Simulation summary

Crystal & Symmetry & System & Method & Remark & E$_{surf}$ [J/m2] & observed \\
\hline
orthorhombic LaScO3 & Pnma & (001) surface, 5.6 Å film & PET-OMat-S+D3(BJ) (machine-learned potential) & - & 1.41 & - \\
rhombohedral LiAgCl$_2$ & #160 & (11$\bar{2}$0) face, 4.0 Å slab & r2SCAN meta-GGA & doubtful: it includes the strain energy of another functional's geometry & 0.15 & - \\
tetragonal BaWO$_4$ & - & (001) face, 9.7 Å slab & rSCAN & doubtful: it includes the strain energy of another functional's geometry & 0.45 & - \\
hexagonal WP & #186 & (10$\bar{1}$0) face, 7.8 Å slab & DFT (PBEsol) & - & 0.03 & - \\
PtNiSi2 & Pmn21 & (010) surface, 5.4 Å film & DFT (PBEsol) & doubtful: it includes the strain energy of another functional's geometry & 2.06 & - \\
cubic SnS$_2$ & #227 & (001) face, 7.9 Å slab & DFT-LDA & doubtful: it includes the strain energy of another functional's geometry & 0.49 & - \\
monoclinic rubidium fluorosulfite(001) slab & No. 11 & film 6.8 angstroms in thickness & DFT (PBE) & doubtful: it includes the strain energy of another functional's geometry & 0.18 & - \\
orthorhombic MnVO$_4$ & #65 & (100) face, 9.4 Å slab & MACE-MPA-0 (machine-learned potential) & - & 0.82 & - \\
tetragonal CaCo$_2$As$_2$ & #139 & (101) face, 11.2 Å slab & MACE-MPA-0 (machine-learned potential) & - & 0.96 & - \\
rhombohedral Al$_5$PAs$_3$Sb & #160 & (11$\bar{2}$0) face, 4.0 Å slab & PET-MAD-S 1.6 (machine-learned potential) & - & 0.62 & - \\
ε-Mn & - & (0001) face, 12.0 Å slab & r2SCAN meta-GGA & doubtful: it includes the strain energy of another functional's geometry & 2.74 & - \\
trigonal In$_2$AsSb & #156 & (11$\bar{2}$0) face, 6.7 Å slab & DFT (PBEsol) & - & 0.44 & - \\
CoPdSi2 & P21 & (001) surface, 4.6 Å film & PET-OMat-S (machine-learned potential) & - & 0.88 & - \\
tetragonal SrN$_2$ & #139 & (110) face, 13.6 Å slab & DFT-LDA & - & 0.64 & - \\
tetragonal Co$_2$HfSi$_2$ & #139 & (100) face, 3.7 Å slab & PET-OMat-S (machine-learned potential) & - & 2.25 & - \\
TiSb2 & I4/mcm & (101) surface, 11.0 Å film & MACE-MPA-0 (machine-learned potential) & - & 0.81 & - \\
orthorhombic TaVO$_4$ & #65 & (100) face, 9.8 Å slab & CHGNet 0.3.0 (machine-learned potential) & - & 0.98 & - \\
NbMoN2 & P-6m2 & (11-20) surface, 5.8 Å film & PET-MAD-S 1.6 (machine-learned potential) & - & 2.61 & - \\
Ti2PdZn & P4mm & (110) surface, 4.5 Å film & PET-OMat-S (machine-learned potential) & - & 1.46 & - \\
monoclinic MgZnO$_2$ & #12 & (010) face, 7.6 Å slab & DFT (PBEsol) & doubtful: it includes the strain energy of another functional's geometry & 1.94 & - \\
rock-salt BaTe & Fm-3m & (110) surface, 7.5 Å film & DFT (PBEsol) & doubtful: it includes the strain energy of another functional's geometry & 0.60 & - \\
rock-salt AgCl & Fm-3m & (001) surface, 16.6 Å film & r2SCAN meta-GGA & - & 0.23 & - \\
tetragonal LiAg$_2$Cd & #123 & (110) face, 6.8 Å slab & DFT (PBEsol) & - & 0.82 & - \\
orthorhombic Ti$_4$VCN$_4$ & #71 & (001) face, 22.3 Å slab & DFT (PBEsol) & - & 3.02 & - \\
orthorhombic CrSb$_2$ & #58 & (010) face, 6.9 Å slab & r2SCAN meta-GGA & not the ground state; doubtful: it includes the strain energy of another functional's geometry & 0.74 & - \\
hexagonal AuAg$_3$ & #194 & (0001) face, 7.1 Å slab & EAM (force field) & - & 0.94 & - \\
tetragonal IrO$_2$ & #136 & (110) face, 6.3 Å slab & MACE-MPA-0 (machine-learned potential) & - & 1.24 & - \\
cubic W$_4$GaS$_8$ & #216 & (001) face, 14.7 Å slab & revPBE & doubtful: it includes the strain energy of another functional's geometry & 0.34 & - \\
orthorhombic RuNiGe$_2$ & #31 & (100) face, 7.9 Å slab & DFT-LDA & doubtful: it includes the strain energy of another functional's geometry & 1.96 & - \\
L10 NiPt & - & (110) face, 5.8 Å slab & DFT (PBE) & - & 2.04 & - \\
W & Im-3m & (111) surface, 5.5 Å film & DFT (PBEsol) & - & 3.91 & W (Im-3m): mean surface energy = 2.8 J/m² (solid-vapor surface) \\
hexagonal PbHCl & #194 & (11$\bar{2}$0) face, 5.9 Å slab & DFT (PBEsol) & - & 0.22 & - \\